With hybrid DFT (HSE06), we obtain for CuAlGeTe4 [I-4, #82] a theoretical minimum vertical gap between the valence and conduction bands of 1.33 eV and a theoretical band gap with SOC of 0.53 eV.

With hybrid DFT (HSE06), we obtain for alpha-hafnium oxide phosphate a theoretical minimum vertical gap between the valence and conduction bands of 6.98 eV.